TiTa3O6 [R-3] (no spin) was studied in HSE06, where its calculated energy gap equals 1.31 eV.